First-principles data

HSE06 on r²SCAN+rVV10 geometries predicts that antipolar orthorhombic (Pbca) ZrO2 with Ti on 6.25% of the cation sites (stress-free, one quasi-random Zr30Ti2O64 cell) (remark: not checked against measurements) has an energy relative to the polar Pca21 phase of -1.5 meV per formula unit.
HSE06 on r²SCAN+rVV10 geometries predicts that (Ta, N)-codoped Pbcn HfO2 with 12.5% of the cations replaced by Ta and 6.25% of the anions by N (unstressed, disorder represented by a single Hf28Ta4O60N4 quasirandom cell) (remark: not checked against measurements) has an energy relative to the polar Pca21 phase of -14.1 meV per formula unit.
LDA predicts that antipolar orthorhombic (Pbca) HfO2 with La on 6.25% of the cation sites and compensating vacancies on 1.56% of the O sites, with the dopants filling adjacent cation planes in turn, normal to the polar phase's c axis (no applied stress or strain, modeled with a Hf30La2O63 cell) (remark: not checked against measurements) has an energy relative to the polar Pca21 phase of -15.8 meV per formula unit.
r²SCAN+rVV10 gives aluminum-doped tetragonal Hf0.5Zr0.5O2 (space group P42/nmc) with Al on 6.25% of its cation sites and compensating vacancies on 1.56% of its O sites (unstressed, disorder represented by a single Hf15Zr15Al2O63 quasirandom cell) (remark: this method missed its lab check) an energy relative to the polar Pca21 phase of 13.8 meV per formula unit.
LDA predicts that m-phase ZrO2 (P21/c) containing lutetium at 12.5% and tantalum at 12.5% of all cations (unstressed, disorder represented by a single Zr24Lu4Ta4O64 quasirandom cell) (remark: not checked against measurements) has an energy relative to the polar Pca21 phase of -31.1 meV per formula unit.
GGA-PBEsol gives vacancy-compensated HfO2:Al (space group P42/nmc, 12.5 at.% Al on a cation basis, 3.12% of O sites empty, dopants successively filling neighboring cation planes ⊥ b of the polar phase) (no applied stress or strain, modeled with a Hf28Al4O62 cell) (remark: the same calculation in r2SCAN+rVV10 missed its lab check) an energy relative to the polar Pca21 phase of -5.7 meV per formula unit.
r²SCAN+rVV10 predicts that antipolar orthorhombic (Pbca) HfO2 with Zr on 25% of the cation sites, with the dopants filling adjacent cation planes in turn, normal to the polar phase's c axis (no applied stress or strain, modeled with a Hf24Zr8O64 cell) (remark: not checked against measurements) has an energy relative to the polar Pca21 phase of -18.2 meV per formula unit.
HSE06 on r²SCAN+rVV10 geometries predicts that HfO2:Sm (18.8 cat%) in the monoclinic P21/c phase with compensating V_O on 4.69% of sites (unstressed, disorder represented by a single Hf26Sm6O61 quasirandom cell) (remark: not checked against measurements; the polar phase is strongly distorted) has an energy relative to the polar Pca21 phase of -18.2 meV per formula unit.
r²SCAN gives Hf0.5Zr0.5O2:Mn (9.38 cat%) in the monoclinic P21/c phase with compensating V_O on 4.69% of sites (unstressed, disorder represented by a single Zr15Hf14Mn3O61 quasirandom cell) (remark: not checked against measurements) an energy relative to the polar Pca21 phase of -45.9 meV per formula unit.
GGA-PBEsol gives (Y,Gd):Hf0.5Zr0.5O2, tetragonal P42/nmc, 3.12% Y plus 3.12% Gd cation-site substitution with compensating vacancies on 1.56% of O sites (unstressed, disorder represented by a single Hf15Zr15YGdO63 quasirandom cell) (remark: the same calculation in r2SCAN+rVV10 missed its lab check) an energy relative to the polar Pca21 phase of 18.4 meV per formula unit.
HSE06 on r²SCAN+rVV10 geometries predicts that Lu:HfO2 in the antipolar Pbca phase, 6.25 cation% Lu, with compensating V_O on 1.56% of O sites (unstressed, disorder represented by a single Hf30Lu2O63 quasirandom cell) (remark: not checked against measurements) has an energy relative to the polar Pca21 phase of -9.3 meV per formula unit.
HSE06 on r²SCAN+rVV10 geometries predicts that (Y,Sc):ZrO2, tetragonal P42/nmc, 3.12% Y plus 3.12% Sc cation-site substitution with compensating vacancies on 1.56% of O sites (unstressed, disorder represented by a single Zr30YScO63 quasirandom cell) (remark: the same calculation in r2SCAN+rVV10 missed its lab check) has an energy relative to the polar Pca21 phase of 8.2 meV per formula unit.
HSE06 on r²SCAN+rVV10 geometries predicts that monoclinic (P21/c) ZrO2 with Ce on 12.5% of the cation sites, with the dopants clustered on neighbouring sites (stress-free, Zr28Ce4O64 cell) (remark: not checked against measurements) has an energy relative to the polar Pca21 phase of -36.9 meV per formula unit.
r²SCAN+rVV10 predicts that HfO2:Be (6.25 cat%) in the monoclinic P21/c phase with compensating V_O on 3.12% of sites (unstressed, disorder represented by a single Hf30Be2O62 quasirandom cell) (remark: not checked against measurements) has an energy relative to the polar Pca21 phase of -50.2 meV per formula unit.
HSE06 on r²SCAN+rVV10 geometries gives Gd,Ta co-doped antipolar orthorhombic Pbca HfO2 with 12.5% Gd and 12.5% Ta on the cation sites (unstressed, disorder represented by a single Hf24Gd4Ta4O64 quasirandom cell) (remark: not checked against measurements) an energy relative to the polar Pca21 phase of -7.8 meV per formula unit.
GGA-PBEsol gives Cd:ZrO2 in the antipolar Pbca phase, 6.25 cation% Cd, with compensating V_O on 3.12% of O sites (unstressed, disorder represented by a single Zr30Cd2O62 quasirandom cell) (remark: not checked against measurements) an energy relative to the polar Pca21 phase of -13.2 meV per formula unit.